Zn3TiZr2 [P4/mmm, No. 123], (101)-oriented surface, 12.2 Å thick; PET-MAD-S 1.6 (machine-learned potential); γ_surf 2.1 J m⁻²
Mo2Ti3WC6 [C2/m, No. 12], (100)-oriented surface, 9.2 Å thick; SevenNet-0 (machine-learned potential); γ_surf 2.7 J m⁻²